First-principles data

| crystal | space group | case | theory | remark | result |
|---|---|---|---|---|---|
| the gas-phase ligand exchange InF3 + In(CH3)3 → In(CH3)F2 + In(CH3)2F | - | - | ωB97M-V//ωB97X-D3(BJ) | not checked against measurements | ΔrH(298 K) -86.1 kJ mol⁻¹; ΔG of reaction at 100 °C and 1 bar -88.4 kJ mol⁻¹; ΔG of reaction at 200 °C and 1 bar -88.9 kJ mol⁻¹; ΔG of reaction at 300 °C and 1 bar -89.4 kJ mol⁻¹; ΔG of reaction at 400 °C and 1 bar -89.9 kJ mol⁻¹ |
| the reaction CH3CH2OH* → CH3CHOH* + H* on Rh(111) precovered with 1.9 (Cp) per nm² | - | 1.57 nm² cell | harmonic transition-state theory on rev-vdW-DF2 | this method missed its lab check on clean surfaces' barriers; any barrier to entering the layer is left out | log10 of the reactive uptake coefficient at 300 °C, excluding site blocking by the layer -2.5 |
| amorphous In-Ga oxide (In:Ga = 1:2) | - | O atom (bonded to 1 In and 2 Ga; 2.90 Å from the defect) at interstitial H (charge -1; as H on metal; nearest metals Ga at 1.5 Å, Ga at 2.8 Å, Ga at 3.0 Å, Ga at 3.3 Å and In at 3.4 Å) | LAK on r²SCAN geometries | such values missed their lab check; a learned potential made the glass; usually not the lowest form at this charge | ¹⁷O quadrupole coupling constant (C_Q) 4.58 MHz |
| Hf-O bond breaking by HF2⁻(aq) in HfO2 modeled as a Hf(OH)3-OHf(OH)3 cluster | - | 3 further explicit waters, etchant at 1 mol/L, a path on which the metal first binds the new group | r²SCAN-D4/SMD//B3LYP-D4 | this method missed its lab check; includes the metal's uptake of water; the metal may hold too few waters; forms with a further bridge, which can be much lower, were left out | relative Gibbs energy of the post-reaction complex (25 °C, separated reactants as zero) -160.1 kJ mol⁻¹ |
| a-InZnO (In:Zn = 1:2) | - | Zn atom (neighbours O at 1.94, 1.97 and 2.02 Å; H at 1.68 Å; nearest metal Zn at 2.94 Å; 1.68 Å from the defect) at an O vacancy holding one H (charge +1; as H on metal; the missing O was bonded to 2 In and 2 Zn; nearest metals Zn at 1.9 Å, In at 2.3 Å, Zn at 2.6 Å, In at 2.7 Å and Zn at 3.1 Å) | HSE06 on r²SCAN geometries | such values missed their lab check; a learned potential made the glass | C_Q (e²qQ/h) of ⁶⁷Zn -15.6 MHz; EFG tensor asymmetry 0.78 |
| W | Im-3m | W-site Ge at an edge dislocation with b ∥ ⟨100⟩, Burgers vector ⟨100⟩, line along ⟨011⟩, glide plane (011), one defect per 8.9 Å of line | r²SCAN on PBEsol geometries | this method missed its lab check | defect–dislocation binding energy, positive for attraction 2.23 eV |
| α-quartz SiO2 | - | C_O–K_i center, net spin 1 μB at charge 0 and 0 μB at charge -1 | r2SCAN | from an extrapolated curve; such barriers missed their lab check, and real ones can be far lower | height of the crossing point above the initial-state minimum in the configuration coordinate diagram, hole capture at q = -1 1.34 eV |
| Fe_n cluster (n = 2) on a 4H-SiC(0001) slab with all top Si atoms singly H-terminated | - | lowest form found, including any reaction with the surface | rev-vdW-DF2 | the same calculation in r2SCAN+rVV10 missed its lab check; it reacts with the surface, and a lower structure may well be missing | average adatom–adatom binding energy per atom of the cluster, isolated-adatom reference (positive = attractive) 0.53 eV; E_f/atom, referenced to the bulk metal 2.44 eV; binding energy per atom relative to free atoms (positive = bound) 2.59 eV |
| Sb2Te3 | - | recoiling Sb atom, tetradymite structure, bonded to 6 Te, 140-atom cell at 0 K, at r2SCAN+rVV10's lattice, kicked along [-0.07 1 -0.93 -0.04], 44° from pointing at a bonded neighbour, on a line that passes 2.0 Å from the Sb atom 3.8 Å ahead | r²SCAN molecular dynamics | not checked against measurements; may depend on what counts as a vacant site | minimum recoil energy to create a vacancy–interstitial pair of either the recoiling atom or another atom 9.52 eV |
| HfO2/SiO2 on strained Si0.75Ge0.25(001) with the in-plane lattice constant of Si | - | Si atom (bonded to 1 F at 1.61 Å, 2 Ge at 2.34 to 2.35 Å and 1 Si at 2.42 Å; bonded to the added F; 0.7 Å into the Si0.75Ge0.25 from the Si0.75Ge0.25/SiO2 interface at the channel's lower face) at a Si dangling bond (backed by two Ge and one Si) with added F (charge 0; at the Si0.75Ge0.25/SiO2 interface at the channel's lower face) in a stack | HSE06 ΔSCF | atoms' shifts narrowly missed their lab check; one small model of the interface; the alloy is an ordered stand-in; the frozen core made Si's shifts 12% too large in test molecules | Si 2p XPS chemical shift relative to the average binding energy inside defect-free Si0.75Ge0.25 1.06 eV |
| RhAl | Pm-3m | Sb migration by the vacancy mechanism, starting from Sb on Rh's site and a vacancy of Rh, whose lowest pair has Sb moved to Al's site | RPBE on r²SCAN geometries | not checked against measurements; an upper bound; activation energies built on it missed their lab check | activation energy for migration in three dimensions 2.93 eV; E_saddle,max (solute hops) − E_min (solute–vacancy pair) 0.57 eV |
| α-Al2O3 | - | Co_Al, net spin 1 μB at charge +1 and 0 μB at charge 0 | HISS | such values missed their lab check | PL FWHM (0 K, electron capture, initial charge +1) 0.72 eV |
| uncovered (111) face of palladium | - | Si atom (in ClSi; bonded to Cl, and to 3 Pd of the surface) of reacted Si2Cl6 (split into Cl3Si (on Pd), 2 × Cl (on Pd) and ClSi (on Pd)), coverage 0.95 per nm² | RPBE ΔSCF on r²SCAN+rVV10 geometries | not checked against measurements; other products may be lower | Si 2p3/2 binding energy shift with respect to Si bound to 3 Cl and another Si in gaseous Si2Cl6 (adsorbate-free surface's work function added) -3.86 eV |
| SiH3SiH2 adsorbate on Ru(10-15) with a preadsorbed Me-amd density of 2.4 nm⁻² | - | 1.69 nm² cell, Me-amd: N,N'-dimethylacetamidinate | rev-vdW-DF2 | an adsorbate has partly split; an adsorbed state may be short-lived | net atoms-in-molecules (AIM) charge of the adsorbate 0.30 e; work function shift upon adsorption -0.07 eV; largest harmonic frequency of the adsorbed species 2053 cm^-1 |
| Ga7AlAs8 | F-43m | Mo_Al, an ordered alloy | r²SCAN with HSE06 band edges | a charge may not be stable | ZPL (h⁺ capture at q = 0) 1.02 eV; lattice relaxation energy for hole capture by the 0 charge state 0.14 eV; average phonon energy ⟨ħω⟩ for hole trapping at a defect of charge 0 22 meV; Huang–Rhys factor (lower bound) for hole capture in the 0 charge state 6.2; classical activation barrier to radiationless hole capture at a centre of charge 0 1.41 eV; emission FWHM at 300 K for hole capture in charge state 0 0.21 eV |
| β-Si3N4 (10-10) surface without adsorbates | - | C atom (bonded to 3 H and Si; C-Si 1.87 Å) of intact adsorbed SiMe3(NMe2), coverage 0.76 per nm² | r²SCAN ΔSCF on r²SCAN+rVV10 geometries | not checked against measurements; a bond of the surface opens | C 1s core-level shift (CLS) from the C site with 3 H and one Si as nearest neighbors in an isolated DMATMS molecule 1.15 eV; initial-state contribution to ΔEB(C 1s), referenced to the C site with one Si and 3 H neighbors in (CH3)3SiN(CH3)2(g) 1.98 eV; screening part of the carbon 1s core-level shift measured from C with 3 H and one Si as bonded neighbours in SiMe3(NMe2) vapour -0.83 eV |